First-principles data

compound	system	functional	remark	vacuum level (VL) shift due to the adsorbate, referenced to the adsorbate-free surface [eV]
(101)-oriented α-cristobalite SiO2 with a single-silanol surface concentration of 4.9 × 10¹⁴ cm⁻²	adsorbed product of the step O-Hf(C5H5)(NMe2)2* + N2H4 → O-Hf(C5H5)(NMe2)(NHNH2)* + HNMe2 (earlier: HfCp(NMe2)3 binds at O-H and loses NMe2 as HNMe2), at a coverage of 0.61/nm²	r²SCAN on r²SCAN+rVV10 geometries	the product may have lower forms	-1.02